First-principles data

wurtzite BeTe(11-20) slab, slab thickness = 16.0 Å
functional: PBE
ionization potential (IP): 5.2 eV

Hf2N2S [P63/mmc], (11-20) surface, 5.4 Å film
functional: PBE
ionization potential (IP): 6.3 eV

orthorhombic TiSiO4(100) slab [Cmmm], slab thickness = 9.4 Å
functional: PBEsol
ionization potential (IP): 7.5 eV

M'-type TaYO4(010) slab, slab thickness = 16.3 Å
functional: PBEsol
ionization potential (IP): 7.6 eV